PBEsol (partly with r²SCAN force constants) + T-matrix predicts that Zr<sub>B</sub> in cubic boron phosphide (q = +1, Zr displaced from the lattice site after relaxation) (remark: not checked against measurements; from a small supercell, whose images affect the defect strongly) has a phonon-scattering resonance frequency f<sub>res</sub> of 3.9 THz.

r²SCAN+rVV10 gives the reaction [C7H5O]* + Ru(tmm)(CO)3 → [C7H5O]Ru(tmm)(CO)2* + CO (Ru(tmm)(CO)3 = tricarbonyl(trimethylenemethane)ruthenium) at a full inhibitor layer of benzaldehyde (bound by benzaldehyde → C7H5O* + ½ H2; 2.5 per nm²) on bare Ru(0001) (1.57 nm² cell) (remark: an unconfirmed saddle) a net Bader charge of the reacting O atom at the TS of -1.17 e, a net Bader charge of the reacting Ru atom at the TS of 0.87 e and a net Bader charge of the reacting C atom at the TS of 1.14 e.

ωB97X-D3(BJ) predicts that gaseous [ZnBr2]2 (name: zinc dibromide dimer) has an E<sub>ZPE</sub> of 0.115 eV, a lowest normal-mode frequency (harmonic) of 14 cm^-1 and a highest harmonic vibrational frequency of 352 cm^-1.

PBE0-D3(BJ)//ωB97X-D3(BJ) predicts that the gas-phase dissociative electron attachment e⁻ + IrCp(PMe3) → Ir(PMe3)⁻ + Cp (remark: not checked against measurements; a ground state's spin is unsure) has a thermochemical onset at 0 K of 3.11 eV.